Simulation summary

Al_Si in the vicinity of the SiO2/Si3N4 heterointerface, 1.1 Å into the amorphous SiO2 from interface 2, at a site bonded to 1 N + 3 O by HSE06 hybrid DFT (remark: one site in one model; this method missed its lab check) -> Fermi level above the amorphous Si3N4 VBM at which charge states 0 and -1 have equal formation energy 0.17 eV, E_C − E_t (0/-1, a-Si3N4) 4.28 eV, Fermi level above the amorphous SiO2 VBM at which charge states 0 and -1 have equal formation energy 2.50 eV, E_C − E_t (0/-1, a-SiO2) 4.97 eV